Compound & Space group & Theory & Result \\
\hline
SrRhPb(001) & C2/m, #12 & DFT-r2SCAN & surface energy per unit area 0.55 J/m^2 \\
Nb$_3$Mo$_5$ & Im-3m, #229 & DFT-r2SCAN & elongation of the Wulff shape 1; ECS flatness 1; ⟨γ⟩_Wulff 2.96 J/m^2; energy of formation for a particle 5 nanometres in size 0.262 eV per atom; sphericity of the Wulff shape 0.97 \\